[revPBE] MgSnP2 (space group P3m1): compression modulus = 48 GPa
[DFT-PBE] K2WCl6 (space group Fm-3m): compression modulus = 12 GPa
[PET-OMat-S (machine-learned potential)] rutile-type NiF2: compression modulus = 109 GPa [expt.: bulk modulus = 120.7 GPa (adiabatic)]
[MACE-MPA-0 (machine-learned potential)] ZnSnPSb (space group Pmm2): compression modulus = 55 GPa
[Stillinger-Weber (force field)] CdHgZnS3 (space group Imm2): compression modulus = 72 GPa
[DFT-PBE] zinc-blende ZrC (space group F-43m): compression modulus = 147 GPa [expt.: ZrC (Fm-3m): bulk modulus = 206 GPa (298 K)]
[PBE+D3(BJ)] HfSSe (space group P3m1): compression modulus = 38 GPa
[MACE-MPA-0 (machine-learned potential)] Mg2ZrGeO6 (space group R3): compression modulus = 147 GPa
[GFN1-xTB (tight binding)] Ga7P6As (space group R3m): compression modulus = 67 GPa
[PET-OMat-S+D3(BJ) (machine-learned potential)] ScInN2 (space group R-3m): compression modulus = 176 GPa
[MACE-MPA-0 (machine-learned potential)] ScGe2TaO6 (space group Amm2): compression modulus = 93 GPa
[DFT-PBE] CaIn (space group Pm-3m): compression modulus = 33 GPa
[rigid-ion Morse (force field)] MgGeO3 (space group C2/m), with the lattice vectors of MgSiO3: compression modulus = 193 GPa [expt.: unstrained MgGeO3 (ilmenite, R-3): bulk modulus = 195 GPa (diamond-anvil powder XRD)]
[optB86b-vdW] diamond (C): compression modulus = 436 GPa [expt.: bulk modulus = 440 GPa (diamond)]
[MACE-MPA-0 (machine-learned potential)] Co2Au2In3Al3 (space group Pm): compression modulus = 103 GPa
[GFN1-xTB (tight binding)] SnGe2 (space group I4/mmm): compression modulus = 140 GPa